DFT (PBE) run on TaRhCoAl (space group P4mm) finished: resistivity times mean free path, ρλ (in the basal plane) = 9.162 10⁻¹⁶ Ω m², resistivity times mean free path, ρλ (along c) = 9.481 10⁻¹⁶ Ω m²
r2SCAN meta-GGA run on tetragonal YC2 finished: resistivity times mean free path, ρλ (in the basal plane) = 12.25 10⁻¹⁶ Ω m², resistivity times mean free path, ρλ (along c) = 8.027 10⁻¹⁶ Ω m²
DFT (PBEsol) run on AlCu (space group P3m1, #156) finished: resistivity times mean free path, ρλ (in the basal plane) = 10.30 10⁻¹⁶ Ω m², resistivity times mean free path, ρλ (along c) = 9.451 10⁻¹⁶ Ω m²
DFT (PBEsol) run on YGa2 (space group P6/mmm, #191), at 2 gigapascals finished: resistivity times mean free path, ρλ (in the basal plane) = 13.01 10⁻¹⁶ Ω m², resistivity times mean free path, ρλ (along c) = 17.70 10⁻¹⁶ Ω m²
DFT (PBEsol) run on tetragonal Pt2Si, (001) plane strained biaxially by -1.5% finished: resistivity times mean free path, ρλ (in the basal plane) = 15.96 10⁻¹⁶ Ω m², resistivity times mean free path, ρλ (along c) = 6.435 10⁻¹⁶ Ω m², energy relative to the unstrained cell = 8.299 meV/atom, mean in-plane stress, positive in tension = -5.761 GPa
DFT (PBEsol) run on ZrNbMoC2 (space group R3m) finished: resistivity times mean free path, ρλ (in the basal plane) = 16.91 10⁻¹⁶ Ω m², resistivity times mean free path, ρλ (along c) = 19.34 10⁻¹⁶ Ω m², Poisson's ratio (Hill average) = 0.268, longitudinal speed of sound in a polycrystal = 7.198 km/s, transverse speed of sound in a polycrystal = 4.052 km/s, elastic Debye temperature = 571.5 K
DFT (PBEsol) run on Mo (space group Im-3m, #229), +3% strain along the [111] axis, no transverse cell relaxation finished: resistivity times mean free path, ρλ (in the basal plane) = 6.139 10⁻¹⁶ Ω m², resistivity times mean free path, ρλ (along c) = 6.082 10⁻¹⁶ Ω m², energy relative to the unstrained cell = 17.23 meV/atom, uniaxial stress, positive in tension = 11.06 GPa
PBE+rVV10L run on NbC (space group P-6m2) finished: resistivity times mean free path, ρλ (in the basal plane) = 6.596 10⁻¹⁶ Ω m², resistivity times mean free path, ρλ (along c) = 8.321 10⁻¹⁶ Ω m²
DFT (PBEsol) run on L10 TiAl finished: resistivity times mean free path, ρλ (in the basal plane) = 7.920 10⁻¹⁶ Ω m², resistivity times mean free path, ρλ (along c) = 10.45 10⁻¹⁶ Ω m²
optB86b-vdW run on rock-salt ScS (space group Fm-3m), +2.4% uniaxial strain along [001], other dimensions held finished: resistivity times mean free path, ρλ (in the basal plane) = 8.420 10⁻¹⁶ Ω m², resistivity times mean free path, ρλ (along c) = 8.832 10⁻¹⁶ Ω m²
DFT (PBE) run on ε-TiH2 finished: resistivity times mean free path, ρλ (in the basal plane) = 16.10 10⁻¹⁶ Ω m², resistivity times mean free path, ρλ (along c) = 13.63 10⁻¹⁶ Ω m²
WC run on 1T-PdTe2, (0001) plane strained biaxially by +1.6% finished: resistivity times mean free path, ρλ (in the basal plane) = 11.71 10⁻¹⁶ Ω m², resistivity times mean free path, ρλ (along c) = 14.33 10⁻¹⁶ Ω m², energy relative to the unstrained cell = 4.385 meV/atom, mean in-plane stress, positive in tension = 1.736 GPa
DFT (PBEsol) run on beta1-Cu3Al (space group Fm-3m, #225), (001) plane strained biaxially by +2.4% finished: resistivity times mean free path, ρλ (in the basal plane) = 7.083 10⁻¹⁶ Ω m², resistivity times mean free path, ρλ (along c) = 7.167 10⁻¹⁶ Ω m², energy relative to the unstrained cell = 0.868 meV/atom, mean in-plane stress, positive in tension = 0.849 GPa
PBE+rVV10L run on hexagonal close-packed Ag finished: resistivity times mean free path, ρλ (in the basal plane) = 7.989 10⁻¹⁶ Ω m², resistivity times mean free path, ρλ (along c) = 8.751 10⁻¹⁶ Ω m²
DFT (PBEsol) run on W2Ta (space group I4/mmm), on the lattice of W2Mo finished: resistivity times mean free path, ρλ (in the basal plane) = 8.777 10⁻¹⁶ Ω m², resistivity times mean free path, ρλ (along c) = 9.844 10⁻¹⁶ Ω m²
DFT (PBEsol) run on W (space group Im-3m, #229), (111) plane strained biaxially by +1% finished: resistivity times mean free path, ρλ (in the basal plane) = 8.272 10⁻¹⁶ Ω m², resistivity times mean free path, ρλ (along c) = 8.073 10⁻¹⁶ Ω m², energy relative to the unstrained cell = 5.300 meV/atom, mean in-plane stress, positive in tension = 5.365 GPa
DFT (PBE) run on hcp Ca (space group P63/mmc), started as hcp finished: resistivity times mean free path, ρλ (in the basal plane) = 26.51 10⁻¹⁶ Ω m², resistivity times mean free path, ρλ (along c) = 16.04 10⁻¹⁶ Ω m²
r2SCAN meta-GGA run on Ca2N (space group R-3m, #166), at 3 gigapascals finished: resistivity times mean free path, ρλ (in the basal plane) = 20.73 10⁻¹⁶ Ω m², resistivity times mean free path, ρλ (along c) = 210.2 10⁻¹⁶ Ω m²
r2SCAN meta-GGA run on NiAs-type ScTe (space group P63/mmc, #194), uniaxial strain ∥ [0001]: +1.2% finished: resistivity times mean free path, ρλ (in the basal plane) = 26.62 10⁻¹⁶ Ω m², resistivity times mean free path, ρλ (along c) = 12.71 10⁻¹⁶ Ω m², energy relative to the unstrained cell = 0.619 meV/atom, uniaxial stress, positive in tension = 0.617 GPa
r2SCAN meta-GGA run on WVN (space group R3m) finished: resistivity times mean free path, ρλ (in the basal plane) = 11.13 10⁻¹⁶ Ω m², resistivity times mean free path, ρλ (along c) = 10.06 10⁻¹⁶ Ω m²
DFT (PBEsol) run on RuAl (space group P-6m2) finished: resistivity times mean free path, ρλ (in the basal plane) = 11.74 10⁻¹⁶ Ω m², resistivity times mean free path, ρλ (along c) = 4.713 10⁻¹⁶ Ω m²
DFT (PBEsol) run on Ti2NbC2N (space group I4mm, #107) finished: resistivity times mean free path, ρλ (in the basal plane) = 8.732 10⁻¹⁶ Ω m², resistivity times mean free path, ρλ (along c) = 8.563 10⁻¹⁶ Ω m², Poisson's ratio (Hill average) = 0.214, longitudinal speed of sound in a polycrystal = 9.617 km/s, transverse speed of sound in a polycrystal = 5.803 km/s, elastic Debye temperature = 882.9 K
DFT (PBE) run on alpha-Ti, (0001) plane strained biaxially by -0.8% finished: resistivity times mean free path, ρλ (in the basal plane) = 13.02 10⁻¹⁶ Ω m², resistivity times mean free path, ρλ (along c) = 9.917 10⁻¹⁶ Ω m², energy relative to the unstrained cell = 1.437 meV/atom, mean in-plane stress, positive in tension = -1.572 GPa
DFT (PBE) run on AlB2-type NbB2 (space group P6/mmm, #191) finished: resistivity times mean free path, ρλ (in the basal plane) = 6.238 10⁻¹⁶ Ω m², resistivity times mean free path, ρλ (along c) = 6.042 10⁻¹⁶ Ω m²